DFT results

r²SCAN run on tetragonal Ni₁₅RhAl₄ intermetallic (P4/mmm, #123) finished: Vzz at the Rh nucleus = -1.27 ×10²¹ V/m², rhodium electric field gradient (EFG) asymmetry parameter = 0.00
r²SCAN run on tetragonal titanium palladium oxide (Ti₃PdO) (I4/mcm, #140) finished: Vzz at the O nucleus = 1.10 ×10²¹ V/m², oxygen electric field gradient (EFG) asymmetry parameter = 0.00, magnitude of the O quadrupole coupling constant = 0.682 MHz, highest zero-field quadrupole resonance frequency of the O nuclei = 0.205 MHz
r²SCAN run on monoclinic ReLi₂NaRb₂O₆ (C2/m, #12) finished: Vzz at the Rb nucleus = 6.57 ×10²¹ V/m², rubidium electric field gradient (EFG) asymmetry parameter = 0.68, magnitude of the Rb quadrupole coupling constant = 21.2 MHz, highest zero-field quadrupole resonance frequency of the Rb nuclei = 11.4 MHz, Vzz at the Na nucleus = -1.81 ×10²¹ V/m², sodium electric field gradient (EFG) asymmetry parameter = 0.71
r2SCAN+U run on Sr6FeRu2O12 (C2/m) finished: Vzz at the Fe nucleus = -4.00 ×10²¹ V/m², iron electric field gradient (EFG) asymmetry parameter = 0.07, Vzz at the Ru nucleus = 3.29 ×10²¹ V/m², ruthenium electric field gradient (EFG) asymmetry parameter = 0.21, magnitude of the Ru quadrupole coupling constant = 36.6 MHz, highest zero-field quadrupole resonance frequency of the Ru nuclei = 10.9 MHz
r²SCAN run on MgRhCuGa (Pmmm) finished: Vzz at the Mg nucleus = 1.19 ×10²¹ V/m², magnesium electric field gradient (EFG) asymmetry parameter = 0.07, magnitude of the Mg quadrupole coupling constant = 5.72 MHz, highest zero-field quadrupole resonance frequency of the Mg nuclei = 1.71 MHz, Vzz at the Rh nucleus = 1.05 ×10²¹ V/m², rhodium electric field gradient (EFG) asymmetry parameter = 0.16
r2SCAN+rVV10 run on monoclinic C₁₂H₁₃FO₄ (P2₁, #4) finished: Vzz at the F nucleus = 27.1 ×10²¹ V/m², fluorine electric field gradient (EFG) asymmetry parameter = 0.20
r²SCAN run on SrAg4In (F-43m) finished: Vzz at the Sr nucleus = 0.00 ×10²¹ V/m², Vzz at the Ag nucleus = -8.32 ×10²¹ V/m², silver electric field gradient (EFG) asymmetry parameter = 0.00, Vzz at the In nucleus = 0.00 ×10²¹ V/m²
r²SCAN run on cubic AuZn intermetallic (P2₁3, #198) finished: Vzz at the Zn nucleus = -2.55 ×10²¹ V/m², zinc electric field gradient (EFG) asymmetry parameter = 0.00, magnitude of the Zn quadrupole coupling constant = 7.52 MHz, highest zero-field quadrupole resonance frequency of the Zn nuclei = 2.26 MHz
r²SCAN run on trigonal NiPdBi₂ intermetallic (P3̄m1, #164) finished: Vzz at the Ni nucleus = -2.77 ×10²¹ V/m², nickel electric field gradient (EFG) asymmetry parameter = 0.00, magnitude of the Ni quadrupole coupling constant = 10.9 MHz, highest zero-field quadrupole resonance frequency of the Ni nuclei = 5.43 MHz, Vzz at the Pd nucleus = -5.67 ×10²¹ V/m², palladium electric field gradient (EFG) asymmetry parameter = 0.00
r2SCAN+U run on cubic barium manganese hafnium oxide (Ba₂MnHfO₆) (Fm3̄m, #225) finished: Vzz at the Ba nucleus = 0.006 ×10²¹ V/m², barium electric field gradient (EFG) asymmetry parameter = 0.00, magnitude of the Ba quadrupole coupling constant = 0.035 MHz, highest zero-field quadrupole resonance frequency of the Ba nuclei = 0.018 MHz, Vzz at the Mn nucleus = 0.031 ×10²¹ V/m², manganese electric field gradient (EFG) asymmetry parameter = 0.00
r²SCAN run on orthorhombic Ba₂In₃Sn₄ intermetallic (Cmce, #64) finished: Vzz at the Ba nucleus = -1.36 ×10²¹ V/m², barium electric field gradient (EFG) asymmetry parameter = 0.89, magnitude of the Ba quadrupole coupling constant = 7.76 MHz, highest zero-field quadrupole resonance frequency of the Ba nuclei = 4.36 MHz
r²SCAN run on tetragonal CuRhLa₂As₂O₂ (P4̄m2, #115) finished: Vzz at the La nucleus = 7.79 ×10²¹ V/m², lanthanum electric field gradient (EFG) asymmetry parameter = 0.08, magnitude of the La quadrupole coupling constant = 38.8 MHz, highest zero-field quadrupole resonance frequency of the La nuclei = 8.31 MHz, Vzz at the Rh nucleus = 4.64 ×10²¹ V/m², rhodium electric field gradient (EFG) asymmetry parameter = 0.00
r2SCAN+U run on BaFe(SeO4)2 (P-1) finished: Vzz at the Ba nucleus = 5.30 ×10²¹ V/m², barium electric field gradient (EFG) asymmetry parameter = 0.15, magnitude of the Ba quadrupole coupling constant = 30.2 MHz, highest zero-field quadrupole resonance frequency of the Ba nuclei = 15.2 MHz, Vzz at the Fe nucleus = 20.5 ×10²¹ V/m², iron electric field gradient (EFG) asymmetry parameter = 0.00
r2SCAN+rVV10 run on monoclinic ZrBi₂ intermetallic (C2/m, #12) finished: Vzz at the Zr nucleus = -5.33 ×10²¹ V/m², zirconium electric field gradient (EFG) asymmetry parameter = 0.47, magnitude of the Zr quadrupole coupling constant = 22.7 MHz, highest zero-field quadrupole resonance frequency of the Zr nuclei = 6.54 MHz
r2SCAN+U run on Ba4Bi3NiO12 (Im-3m) finished: Vzz at the Ba nucleus = -5.17 ×10²¹ V/m², barium electric field gradient (EFG) asymmetry parameter = 0.00, magnitude of the Ba quadrupole coupling constant = 29.5 MHz, highest zero-field quadrupole resonance frequency of the Ba nuclei = 14.7 MHz, Vzz at the Bi nucleus = -23.0 ×10²¹ V/m², bismuth electric field gradient (EFG) asymmetry parameter = 0.00
r²SCAN run on tetragonal Co₂FeAl intermetallic (P4/mmm, #123) finished: Vzz at the Co nucleus = -1.41 ×10²¹ V/m², cobalt electric field gradient (EFG) asymmetry parameter = 0.00, magnitude of the Co quadrupole coupling constant = 14.3 MHz, highest zero-field quadrupole resonance frequency of the Co nuclei = 3.07 MHz, Vzz at the Fe nucleus = 1.00 ×10²¹ V/m², iron electric field gradient (EFG) asymmetry parameter = 0.00